Simulation summary

formula & case & functional & remark & energy of the transition state with respect to the separated reactants [eV] \\
\hline
non-crystalline SiO2 with 4.1 surface OH groups per square nanometer & reaction O-H* + Hf(NMe2)4 → O-Hf(NMe2)3* + HNMe2 (Hf(NMe2)4 = tetrakis(dimethylamido)hafnium) at a full inhibitor layer of (3-aminopropyl)triethoxysilane (bound by APTES + H* → SiC7H18NO2* + C2H6O; 1.4 per nm²), less one molecule per cell,, simulation cell cross-section 1.45 nm² & HSE06-D3(BJ)//r2SCAN+rVV10 & not checked against measurements; from a constrained structure, not a true saddle; one patch of a glass that a learned potential made; the slab has a lower form & -1.16 \\